Relaxed structures from a DFT study of Al on Ge's site next to Si on Ge's site in GeO2 (P42/mnm)

They can include metastable forms, forms that only their symmetry keeps from distorting, and reference structures, such as a clean host or a free molecule. Many lattices were held, and may come from another functional. Learned potentials proposed many of the starting structures, and made any amorphous part.

A supercell with the defect (1 Al, 46 Ge, 96 O and 1 Si atoms, net moment 1 μB), relaxed in HSE06:
144
Lattice="0 8.8233 8.6103 8.8233 0 -8.6103 0 8.8233 -8.6103" pbc="T T T"
O 7.542 7.542 -14.357
O 8 9.65 -13.01
O 7.967 5.293 -12.932
O 5.293 7.967 -12.932
O 7.46 7.46 -11.499
Ge 4.417 8.824 -11.485
Ge 8.813 8.813 -11.519
O 5.785 10.158 -11.498
O 7.485 11.864 -11.494
O 7.966 9.669 -10.069
Ge 6.619 11.028 -10.053
O 5.259 12.365 -10.061
O 7.967 5.265 -10.046
Ge 6.62 6.62 -10.034
O 5.265 7.968 -10.047
O 3.563 9.678 -10.049
O 7.973 14.083 -10.047
O 7.484 3.048 -8.598
Ge 4.408 4.408 -8.604
O 5.764 5.765 -8.606
O 3.048 7.485 -8.599
O 7.473 7.473 -8.61
Ge 4.412 8.828 -8.61
O 1.343 10.166 -8.599
O 5.766 10.173 -8.615
O 7.469 11.883 -8.614
Ge 8.813 13.251 -8.598
Ge 8.789 17.612 -8.581
Ge 6.625 2.202 -7.164
O 5.267 3.557 -7.174
O 3.557 5.267 -7.174
O 7.973 5.268 -7.176
Ge 2.202 6.625 -7.164
Ge 6.617 6.617 -7.169
O 5.268 7.973 -7.176
O 3.558 9.679 -7.172
O 7.969 9.677 -7.18
Ge 2.212 11.035 -7.185
Ge 6.616 11.032 -7.178
O 5.264 12.381 -7.175
O 7.976 14.104 -7.16
Al 6.578 15.401 -7.226
O 8 0.828 -7.081
O 0.828 8.001 -7.081
Ge 8.816 13.232 -5.758
O 5.755 1.361 -5.74
O 3.058 3.058 -5.738
O 7.471 3.072 -5.741
Ge 4.411 4.412 -5.74
O 1.361 5.755 -5.74
O 5.765 5.765 -5.737
O 3.072 7.471 -5.741
O 7.472 7.472 -5.737
Ge 4.42 8.827 -5.738
Si 0.092 8.916 -5.743
O 1.332 10.156 -5.742
O 5.765 10.176 -5.74
O 3.052 11.876 -5.741
O 7.468 11.882 -5.739
Ge 4.431 13.255 -5.74
O 5.777 14.601 -5.735
O 0.827 8 -4.4
Ge 2.205 2.205 -4.305
Ge 6.621 2.206 -4.319
O 5.267 3.557 -4.307
O 3.557 5.267 -4.307
O 7.975 5.265 -4.301
Ge 2.205 6.621 -4.319
Ge 6.618 6.618 -4.296
O 5.265 7.975 -4.301
O 3.556 9.681 -4.307
O 7.97 9.678 -4.301
Ge 2.208 11.031 -4.307
Ge 6.619 11.027 -4.303
O 0.857 12.379 -4.307
O 5.261 12.379 -4.3
O 3.555 14.084 -4.3
Ge 6.559 15.383 -4.278
O 3.055 3.055 -2.875
Ge 0.001 4.417 -2.875
Ge 4.413 4.413 -2.875
O 1.335 5.785 -2.887
O 5.765 5.765 -2.871
O 3.04 7.485 -2.883
O 7.473 7.473 -2.866
Ge 4.41 8.829 -2.865
Ge 8.821 8.821 -2.859
O 1.344 10.168 -2.884
O 5.766 10.179 -2.866
O 3.053 11.876 -2.866
O 7.469 11.894 -2.871
Ge 0.005 13.233 -2.865
Ge 4.394 13.217 -2.861
O 1.356 14.59 -2.866
O 3.07 16.293 -2.871
O 5.747 14.571 -2.843
O 3.541 5.26 -1.451
O 0.845 7.966 -1.459
Ge 2.201 2.201 -1.432
O 0.854 3.563 -1.439
Ge 2.204 6.62 -1.443
Ge 6.619 6.619 -1.417
O 5.26 7.973 -1.437
O 3.56 9.679 -1.429
O 7.975 9.684 -1.422
Ge 2.198 11.021 -1.432
Ge 6.624 11.027 -1.429
O 0.856 12.383 -1.429
O 5.262 12.374 -1.426
O 3.55 14.086 -1.426
Ge 2.204 15.448 -1.429
O 0.861 16.799 -1.422
O 3.061 3.061 -0.006
Ge 0.004 4.412 0.001
Ge 4.43 4.43 -0.012
O 5.749 5.749 -0.03
O 1.35 5.766 -0.005
O 3.059 7.47 -0.004
O 7.472 7.472 0.001
Ge 0 8.823 -0.012
Ge 4.427 8.813 0.013
O 1.346 10.169 -0.005
O 5.786 10.167 0.013
O 3.056 11.88 0.001
O 1.343 14.61 0.013
O 0.856 3.558 1.438
O 3.558 5.264 1.436
Ge 2.208 6.616 1.432
O 0.853 7.969 1.43
O 5.281 7.976 1.45
O 3.549 9.68 1.43
Ge 2.204 11.028 1.434
O 0.857 12.373 1.431
Ge 0.004 4.42 2.872
O 1.352 5.766 2.87
O 3.058 7.468 2.871
Ge -0.001 8.823 2.869
Ge 4.408 8.816 2.852
O 1.351 10.174 2.872
Ge 2.204 6.619 4.307
O 0.854 7.97 4.309
O 3.565 9.666 4.3
O 0.842 12.388 4.3
O 1.351 10.174 5.74
